Ag2GeWO6 (R-3, #148) by r²SCAN => net magnetic moment 0.00 μB per atom